Q: What does BEEF-vdW give for lutetium gallium germanide (LuGa$_{2}$Ge$_{2}$) (space group I4/mmm) (remark: doubtful: it includes the strain energy of another functional's geometry)?
A: The formation energy is -0.06 eV per atom.

Q: What does optB86b-vdW give for Lu$_{3}$GeSe$_{2}$ (space group Immm) (remark: doubtful: it includes the strain energy of another functional's geometry)?
A: The formation energy is -1.48 eV per atom.

Task: estimate the HSE06 result for tritin tetraoxide (Sn$_{3}$O$_{4}$) (space group P2$_{1}$/c) (remark: doubtful: it includes the strain energy of another functional's geometry).
Answer: formation energy -1.45 eV per atom

Q: What does mBEEF give for rubidium lithium zinc sulfide (RbLiZnS$_{2}$) (space group C2/c)?
A: The formation energy is -1.26 eV per atom.